DFT results

crystal, symmetry, system, functional, remark, result
Li2NiCuO4, P2/m, -, DFT-LDA, -, average DOS within approximately ±0.4 eV of the Fermi level 0.199 states/eV per atom
Ba2Ni3PdP8, P-4m2, -, HISS+SOC, doubtful: the cell and its end members may not have kept one structure, ΔH_mix relative to BaPd₂P₄ (I4/mmm) and BaNi₂P₄ (I4/mmm) 9.674 meV per atom
CrIr3, P63/mmc, "(0001) surface, 6.4 Å film", GGA-PBEsol, -, magnetic moment per atom 0.01 μ_B/atom
monoclinic ordered AgGaS₀.₅Te₁.₅, C2, "P_Te (site 1 of 2), 1/12 substitution", DFT-LDA, "doubtful: the moment doesn't fit the electron count, so bands are partly filled on this k-mesh", total spin moment per cell 0.839 μB; max. atomic spin moment m_s 0.335 μB
(110) D03 Ta₃W surface, -, d_slab = 4.6 Å, HSE12, -, work function 4.67 eV
(110) tetragonal Zr₄NbPd₃ surface, P4/mmm, d_slab = 4.8 Å, r2SCAN+D3(BJ), -, specific surface energy 1.94 J/m²
PbO2, I4/m, "(100) surface, 11.2 Å film", vdW-DF, -, electron affinity χ 7.10 eV
MnNi5, -, "(10-10) film, about 7 Å thick ({11-20} on the underlying hexagonal axes), with Pt for the outermost Ni", r²SCAN, -, calculated band gap 0.00 eV
NbMo3S4Se4, -, "Fe substituting for Mo (next to 2 S and 4 Se) in a sheet, 11.1% Fe", HSE, -, work function 5.59 eV
rhombohedral BaFe₂B₂O₇, R32, -, MGGAC, not the ground state, calculated width of the largest electronic gap close to E_F 2.213 eV; calculated highest occupied to lowest unoccupied eigenvalue gap 2.213 eV
(101̄0) hexagonal Hf₂TiAl₃ surface, P6₃/mmc, d_slab = 13.9 Å, HSE, -, work function 3.99 eV
(001) orthorhombic Sc₆FeZn₅ surface, Immm, d_slab = 20.6 Å, HSE, -, average DOS within approximately ±0.2 eV of the Fermi level 0.501 states/eV per atom